Simulation summary

When the (11-20) face of PrAlH6 [#166] (9.4 Å film) is calculated with HSE06, the ionization potential is 6.03 eV.